Simulation summary

With GGA-PBEsol, we obtain for Sb substituting for Si (6-fold site) in Fe3Al2Si3 [P-1] (1 in 12) a total spin moment per cell of 0.991 Bohr magnetons and a maximum site-projected spin moment of 0.298 Bohr magnetons.

Calculations on neutral V<sub>O</sub> (6-fold site) in murdochite-type Mg<sub>6</sub>MnO<sub>8</sub> (periodic cell with 30 atoms) with GGA-PBEsol yield a total spin moment per cell of 5.959 Bohr magnetons and a maximum site-projected spin moment of 2.447 Bohr magnetons.

With r²SCAN, we obtain for Ni<sub>In</sub> in cubic indium mononitride (with 6.25% nickel) a total spin moment per cell of 2.926 Bohr magnetons and a maximum site-projected spin moment of 1.749 Bohr magnetons.

Calculations on Ba substituting for K in FrKCl2 [R-3m] (1 in 7) with BEEF-vdW (remark: doubtful: the moment doesn't fit the electron count, so bands are partly filled on this k-mesh) yield a total spin moment per cell of 0.749 Bohr magnetons and a maximum site-projected spin moment of 0.051 Bohr magnetons.